* gas-phase dissociative electron attachment e⁻ + SnMe2F → SnMe2⁻ + F: CCSD(T)//ωB97X-D3(BJ) (remark: not checked against measurements) 0 K thermochemical threshold energy 3.25 eV
* fcc Cu(111) / 1 atomic plane of bcc Mo(110) / fcc Cu(111) junction, listed from the bottom up, matched at 10:8:10 surface cells, strained by up to 1.1%, each crystal's close-packed rows turned from the last one's by 6° then 6°, the two leads aligned: DFT (r2SCAN) (remark: an idealized interface) interplanar spacing across the interface between the lower Cu and the Mo 2.24 angstrom, shortest Cu–Mo bond length between the bottom Cu and the Mo film 2.63 angstrom
* reaction Ir(acac)(CO)2(g) + SiH2Cl2(g) → IrSi(s) + CH3C(O)CHCCH2(g) + 1/2 CO2(g) + 3/2 CO(g) + 2 HCl(g) + 1/2 H2O(g), acac: acetylacetonate: optB88-vdW//rev-vdW-DF2 (remark: this method missed its lab check, putting depositions too far uphill) ZPE-uncorrected reaction energy (electronic energies only) 2.96 eV, ΔG at 200 °C with each gas at 1 bar 0.26 eV, ΔG at 300 °C with each gas at 1 bar -0.25 eV, ΔG at 400 °C with each gas at 1 bar -0.76 eV
* bare NiAl(110), inhibitor layer of aniline (bound by aniline → C6H6N* + ½ H2), 0.92 nm² cell: rev-vdW-DF2//r²SCAN+rVV10 (remark: r2SCAN+rVV10 missed its lab check on layers' densities and losses) differential reaction energy per molecule between coverages of 0 and 1.1 nm⁻² -0.46 eV, differential reaction energy per molecule between coverages of 1.1 and 2.2 nm⁻² -0.61 eV, differential reaction energy per molecule between coverages of 2.2 and 3.2 nm⁻² -0.59 eV, differential reaction energy per molecule between coverages of 3.2 and 4.3 nm⁻² -0.57 eV, differential reaction energy per molecule between coverages of 4.3 and 5.4 nm⁻² 0.80 eV